1. P6$_{3}$/mmc Ru$_{2}$B$_{3}$(10$\bar{1}$2)/P$\bar{3}$m1 TiS$_{2}$(0001): r2SCAN+rVV10 (remark: this method failed a lab check: work of separation) work of interfacial separation 1.16 J m⁻²
2. interstitial copper at the C54 TiSi$_{2}$(111)/Si(001) interface, impurity sheet density 1.12×10¹⁴ cm⁻²: DFT (r2SCAN) (remark: another sort of site lies lower; an idealized interface; this method failed its lab check) solute segregation energy ΔE$_{seg}$ referenced to a bulk-like site in Si -1.68 eV, energy change on moving the dopant from bulk C54-phase TiSi$_{2}$ to the interface -1.71 eV, dopant redistribution energy from Si bulk into C54-TiSi$_{2}$ bulk 0.02 eV, n-SBH shift relative to the undoped interface 0.09 eV
3. Pm-3m TmAu(110) on Cmcm CaPtO3(110): r2SCAN+rVV10 shortest interatomic distance across the interface 2.14 Å, interface dipole potential step ΔV -2.39 eV
4. Si0.28125Ge0.71875/Si on Si0.28125Ge0.71875(001): HSE06 + SOC conduction band offset of Si with respect to Si$_{0.28125}$Ge$_{0.71875}$ -0.662 eV, valence band offset of Si$_{0.28125}$Ge$_{0.71875}$ with respect to Si 0.380 eV, calculated band gap of Si$_{0.28125}$Ge$_{0.71875}$ 0.931 eV, calculated band gap of Si 0.648 eV
5. P$\bar{6}$2m Pd$_{2}$Si(0001)/P6$_{3}$/mmc MoSe$_{2}$(0001) stack: r2SCAN+rVV10 with HSE06 band edges (remark: this method failed a lab check: a barrier's change between two metals on one substrate) φ$_{Bn}$ 0.49 eV, φ$_{Bp}$ 0.92 eV
6. CuAu(101)/Mo-terminated tungsten carbide-structured MoC(0001): r2SCAN+rVV10 work of separation (WoS) 3.76 J m⁻², min(W$_{sep}$, 2γ_metal) 2.81 J m⁻², wetting angle 0 deg, metal–substrate distance 2.25 Å
7. Ca$_{3}$Y/ZrO$_{2}$ gate stack: DFT (r2SCAN) (remark: a learned potential made the glass; this method failed a lab check: effective work function on HfO₂) WF_eff 3.568 eV
8. P4/nmm SnO(001)/Pnma SrHfO$_{3}$(010) interface: r2SCAN+rVV10 with HSE06 band edges valence band offset of SnO with respect to SrHfO$_{3}$ 2.43 eV, conduction band offset of SnO with respect to SrHfO$_{3}$ -3.07 eV
9. ScPt3 on AlGaSb2(110): r2SCAN with HSE06 band edges (remark: this method failed its lab check) φ$_{Bn}$ 0.45 eV, φ$_{Bp}$ 0.39 eV
10. P6$_{3}$/mmc AuSn(10$\bar{1}$1)/Fm$\bar{3}$m NdSb(100): r2SCAN+rVV10 work of interfacial separation 1.21 J m⁻², shortest interatomic distance across the interface 2.81 Å, work function difference (AuSn minus NdSb) 0.65 eV
11. Pd(111) on Pb-ended PbTiO3(100) (tetragonal perovskite structure): r2SCAN+rVV10 with HSE06 band edges φ$_{Bn}$ 1.90 eV
12. P6$_{3}$/mmc C(0001)/Pm$\bar{3}$m LiTl(111): r2SCAN+rVV10 work of interfacial separation 0.40 J m⁻², shortest interatomic distance across the interface 2.59 Å, work function difference (C minus LiTl) 0.97 eV
13. Mg/Al$_{2}$O$_{3}$ gate stack: r2SCAN with HSE06 band edges (remark: a learned potential made the glass; doubtful) φ$_{Bp}$ 4.959 eV
14. F$\bar{4}$3m GaN(100)/F$\bar{4}$3m BP(100) interface, fit 2: hybrid DFT (HSE06) valence band offset of GaN with respect to BP -2.11 eV
15. TiN(001)/TiO$_{2}$(101) (rutile type): r2SCAN+rVV10 metal–substrate distance 1.83 Å
16. Ge_Si at the Al(001)/Si(001) interface, impurity sheet density 0.42×10¹⁴ cm⁻²: DFT (r2SCAN) (remark: the contact is strongly strained; an idealized interface; this method failed its lab check) solute segregation energy ΔE$_{seg}$ referenced to a bulk-like site in Si -0.19 eV